First-principles data

Hf2GaC (R3m), at 4 GPa
functional: WC
computed band gap: 0.00 eV

Sc2Fe2CoAl (No. 12), ε_biax = +2% in the (100) plane, all other strains zero
functional: r²SCAN
net spin moment: 0.67 Bohr magnetons per atom